Simulation summary

hexagonal-phase La2O3(0001) hydroxylated to 10.0 OH groups/nm², bis(ethylcyclopentadienyl)ruthenium adsorbed on a full inhibitor layer of aniline (bound by aniline + OH* → C6H6N* + H2O; 3.3 per nm²), slab cell with a surface area of 1.20 nm² / rev-vdW-DF2//r2SCAN+rVV10 (remark: not checked against measurements; the slab has a lower form; the surface has many forms, and lower ones may exist) / E_ads of the molecule (negative = bound) -0.69 eV